cubic Y4MgAg3 (No. 229) by r2SCAN+rVV10 -> density ρ 6.01 g/cc, decomposition energy (negative if stable) 28 meV/atom, cohesive energy (E_coh) 3.83 eV per atom, electronic DOS g(EF) 0.72 per eV per atom
monoclinic ZnGaGeN3 (No. 4) by DFT-HSE06 -> volume per atom 11.4 Å³/atom